A Ga atom (bonded to 5 O; 3.05 Å from the defect) at an O vacancy holding one H (charge -1; as H on metal; the missing O was bonded to 3 Ga; nearest metals Ga at 1.6 Å, Ga at 1.8 Å, Ga at 2.5 Å, Ga at 3.4 Å and Ga at 3.6 Å) in amorphous In-Ga oxide (In:Ga = 1:5) was studied in r2SCAN meta-GGA (remark: not checked against measurements; a learned potential made the glass; metals trap two of the electrons, and in HSE06 such forms are almost never as stable as charge +1; without the cell's charged background, about 0.2 eV higher per unit of positive charge; with the core hole its sign may differ), where its initial-state Ga 1s binding-energy shift (relative to its element's mean in the defect-free film) equals 0.14 eV and its initial-state Ga 1s binding-energy shift (relative to the same atom without the defect) equals -0.07 eV.

gaseous LuOF (name: fluorooxolutetium) was studied in binary-encounter-Bethe (BEB) theory on Hartree-Fock orbitals with an ωB97M-V threshold (remark: not checked against measurements), where its total electron-impact ionization cross section at 10 eV equals 0.0984 Å², its total electron-impact ionization cross section at 12 eV equals 0.607 Å², its total electron-impact ionization cross section at 15 eV equals 1.37 Å² and its total electron-impact ionization cross section at 20 eV equals 2.71 Å².

Within r²SCAN+rVV10, the band of the Mo-O stretch of O bonded to Hf and Mo (one mode per cell) at the reacting site after the step O-H* + MoO2Cl2 → O-MoO2Cl* + HCl on hydroxylated m-HfO<sub>2</sub>(001) with 7.6 bridging OH/nm² (1.1 nm² cell) (remark: not checked against measurements; the product may have lower forms) is found to have an infrared intensity (per cell, field normal to the surface) of 20 km/mol.

Within PBE0-D3(BJ)//ωB97X-D3(BJ), the gas-phase ion-pair formation e⁻ + Zr(OMe)4(NCMe) → Zr(OMe)4⁻ + MeCN⁺ + e⁻ (NCMe: acetonitrile) (remark: not checked against measurements) is found to have a thermochemical threshold energy at 0 K of 12.54 eV.

a lone Ir adatom at a square-microfaceted A step on Al(111) was studied in r²SCAN+rVV10 (remark: the adatom is metastable, as it's lower once it enters or rearranges the surface), where its distance to the nearest Al atom (at the step's foot) equals 2.35 Å and its magnitude of its Hirshfeld spin moment (at the step's foot) equals 0.00 μB.

Within r²SCAN with semicore states, an O atom (bonded to 3 In and 1 Ga at 1.87 to 2.35 Å) in amorphous In-Ga-Zn oxide (In:Ga:Zn = 3:1:1) (defect-free, quenched sample 7) (remark: such values missed their lab check; a learned potential made the glass) is found to have a quadrupole coupling C_Q of ¹⁷O of 3.31 MHz.

the aqueous cleavage of the Ge-Ge bond of GeH2-Ge on an edge of a ten-atom cage cut from germanium and capped with H, as on a (100) face (a cluster model of germanium) by HF (3 further explicit waters, etchant at 1 mol/L, direct path with no adduct) was studied in PBE0-D3(BJ)/SMD//B3LYP-D4 (remark: this method missed its lab check; ωB97M-V's barriers for Ge and SiGe are far above those from measured etch rates), where its Gibbs energy barrier at 25 °C (largest rise from the reactants or any minimum reached first) equals 167.3 kJ/mol and its log10 of the Eyring rate per bond in s⁻¹ (25 °C, 1 mol/L of etchant) equals -16.5.

Within rev-vdW-DF2, the band of the bend of CH bonded to two C and Ru (mixed with the C-C stretch of CH bonded to two C and Ru; the 2nd highest in wavenumber of 7 such; one mode per cell) at the reacting site after the step RuCp2 → C10H9Ru* + H* (RuCp2 dissociates at a C-H bond of a ring) on Ir(111), with a quarter layer of O in fcc hollows (2×2) (1.0 nm² cell) (remark: such values missed their lab check in r2SCAN+rVV10; the product may have lower forms) is found to have a harmonic wavenumber of 1273 cm-1.

The reaction Zr(OCH3)* + 3 F* → Zr vacancy + ZrF3(OCH3)(g) at a top Zr atom (originally bonded to 6 F; already out on the surface, 6.4 Å from its lattice site) on F-terminated m-ZrO<sub>2</sub>(-111) (18.0 F nm⁻²) (in a rebuilt form of the surface, 1.33 nm² cell) was studied in r²SCAN+rVV10 (remark: not checked against measurements; includes a rearrangement of the surface; the surface has many rebuilt forms, and lower ones may exist; the surface is metastable, as it has a lower form), where its desorption energy of the etch product equals 2.90 eV.

An O atom (bonded to 3 Ga at 1.86 to 2.09 Å) in amorphous Ga<sub>2</sub>O<sub>3</sub> (a-Ga<sub>2</sub>O<sub>3</sub>) (defect-free, quenched sample 5) was studied in r²SCAN with semicore states (remark: such values missed their lab check; a learned potential made the glass; the sign means little, as η is near 1), where its quadrupole coupling C_Q of ¹⁷O equals -4.42 MHz.

Within r2SCAN meta-GGA, asymmetric Σ75 boundary between bcc Mo grains with (3 -4 0) and (2 -11 10) boundary planes, misorientation 52.2°, with an interstitial S atom (site ranked 49 of 93 from the most stable by a learned potential, 0.67 solute atoms per nm²) is found to have a shortest S-Mo distance of 2.34 Å, a Bader charge of the S solute of -1.19 e and a Voronoi volume of the S solute of 14.1 Å³.

Within RPBE+D4, Ag at the coincidence interface of Mo(110) with two sheets of graphene (one solute atom per 1.12 nm², matched at 16:22 surface cells, rotated by 6.2°, graphene strained by -0.1% and -2.6%) (remark: the same calculation in r2SCAN missed its lab check; an idealized interface, with no sites tried inside the graphene; its dispersion energy is unsure; its electronic state is unsure) is found to have a Rice-Wang change in the work of separation per solute atom (negative if embrittling) (solute on the Mo fracture surface) of -0.48 eV.

substitutional K on the W site in amorphous W<sub>39</sub>Si<sub>23</sub>N<sub>38</sub> (mean over sites) was studied in RPBE on r²SCAN geometries (remark: not checked against measurements; a learned potential made the glass; some hops differ from the host atom's; only 2 sites gave a value; sites were chosen for an easy hop of the host's atom), where its binding energy to a neighbouring W vacancy (positive if they attract) equals 0.10 eV.

The reaction GeH3C4H9(g) → GeH2C4H9* + H* (dissociative adsorption) at neighbouring atoms of two dimers in one row (bare Ge and bare Ge) on 2×1 reconstruction of the clean Ge(001) surface (2.56 nm² cell) was studied in rev-vdW-DF2//r²SCAN+rVV10 (remark: not checked against measurements), where its adsorption energy before reaction (negative if bound) equals -0.59 eV.

Within DFT (PBEsol), Ce-alloyed SrHfO<sub>3</sub> perovskite with 1 Ce on the Hf sublattice per 8 formula units (stress-free, space group P-1, pseudocubic axes a ≤ b ≤ c, single domain at 0 K and fixed strain) (remark: the same calculation in r2SCAN+rVV10 missed its lab check) is found to have a mean static permittivity of 31.5, a static permittivity along a of 34.5, a static permittivity along b of 29.5 and a static permittivity along c of 30.4.

a lone Zn adatom at a square-microfaceted A step on Ag(111) was studied in r²SCAN+rVV10, where its distance to the nearest Ag atom (at the step's foot) equals 2.59 Å, its Bader charge (at the step's foot) equals 0.23 e and its magnitude of its Hirshfeld spin moment (at the step's foot) equals 0.00 μB.

Within r²SCAN on r²SCAN+rVV10 geometries, an N atom (in C10H29N5Ta; bonded to 2 C and Ta; N-C 1.45 to 1.46 Å, N-Ta 1.99 Å) of reacted Ta(NMe2)5 (split into C8H23N4Ta (on N and Si), H (on N) and C2H6N (on Si)) on pristine (0001) facet of β-phase Si<sub>3</sub>N<sub>4</sub> (coverage 0.67 per nm²) (remark: the surface is metastable, as it has a lower form; other products may be lower) is found to have a Bader charge of N (ground state) of -1.20 e, a Bader charge of N (with the core hole, counting its charge) of -1.16 e and an adsorbate's gain of Bader electrons with the core hole (which overstates the charge transfer) of 0.22.

Within LAK on r²SCAN geometries, a Ga atom (bonded to 5 O at 1.88 to 1.97 Å) in a-GaZnO (Ga:Zn = 1:1) (defect-free, quenched sample 8) (remark: such values missed their lab check; a learned potential made the glass) is found to have a quadrupole coupling C_Q of ⁷¹Ga of 14.2 MHz.

Within LAK ΔSCF on r²SCAN geometries, an O atom (of a hydroxyl; neighbours Zn at 2.05 Å (which has 3 O), Zn at 2.08 Å (5 O), Zn at 2.16 Å (5 O); H at 0.968 Å; 0.97 Å from the defect) at interstitial H (charge -1; as a hydroxyl; nearest metals Zn at 2.2 Å, Zn at 2.4 Å, Zn at 2.4 Å, Zn at 2.4 Å and Zn at 2.7 Å) in a-GaZnO (Ga:Zn = 1:2) (remark: a learned potential made the glass; metals trap two of the electrons, and in HSE06 such forms are almost never as stable as charge +1; includes a lasting rearrangement of the glass; without the cell's charged background, about 0.2 eV higher per unit of positive charge) is found to have a core-level O 1s binding-energy shift (relative to its element's mean in the defect-free film) of 1.20 eV.

the aqueous cleavage of the Ge-O bond of Ge(OH)3-OGe(OH)3 (a cluster model of GeO2) by F⁻ (2 further explicit waters, etchant at 1 mol/L, associative path) was studied in ωB97M-V/SMD//B3LYP-D4 (remark: this method missed its lab check), where its electronic energy of the reactant complex relative to the separated reactants equals -88.0 kJ/mol, its electronic energy of the first transition state relative to the separated reactants (Ge-F forms) equals -73.6 kJ/mol, its electronic energy of the intermediate relative to the separated reactants (adduct) equals -101.0 kJ/mol, its electronic energy of the second transition state relative to the separated reactants (Ge-O breaks) equals -40.4 kJ/mol and its electronic energy of the product complex relative to the separated reactants equals -92.7 kJ/mol.

Within r²SCAN+rVV10, an unsupported (001) nanosheet comprising 6 cationic layers of antipolar Pbca-ZrO<sub>2</sub> (indexed on a 10.1 × 5.3 × 5.1 Å cell, with 2 HF taken up on each face per 53 Å² cell) (remark: not checked against measurements) is found to have an effective coordination number in cation layer 1 (counted from the surface, mean of both faces) of 5.6, an effective coordination number in cation layer 2 (counted from the surface, mean of both faces) of 6.8 and an effective coordination number in cation layer 3 (counted from the surface, mean of both faces) of 6.8.

Mn at an interstitial site in zinc-blende Si<sub>0.5</sub>Ge<sub>0.5</sub> (an ordered alloy, charge 0, spin 3/2, about C3v symmetry, nucleus: Si with 4 Ge at 2.38 to 2.40 Å, 4.64 Å from the atom with the most spin, mean of 3 alike) was studied in PBEsol on HSE06 geometries (remark: the ground state is unsure), where its net spin on the atom (in its Voronoi cell) equals 0.001 electrons.

One impact of a neutral 25 eV Kr atom on amorphous SiO<sub>2</sub> with 1.4 free OH groups per nm² (incident along the normal, aimed at a point 0.1 Å from the highest Si atom, on a line that passes 1.28 Å from O at the top and 1.96 Å from H 0.1 Å above the top, slab at 0 K) was studied in PBEsol on r²SCAN geometries (remark: not checked against measurements; one trajectory, not a mean; a learned potential made the glass), where its lasting energy change (of the relaxed slab and whatever left it, at rest, over the untouched slab and the free projectile) equals 3.41 eV.

Within ωB97X-D3(BJ), the transition state for the gas-phase protolysis reaction WH<sub>2</sub>Br<sub>3</sub> + H<sub>2</sub> → WH<sub>3</sub>Br<sub>2</sub> + HBr (doublet path) is found to have a magnitude of the imaginary frequency of 499 cm-1, a total Hirshfeld charge on the first reactant's atoms of -0.05 e and a net spin population on the first reactant's atoms of 1.01.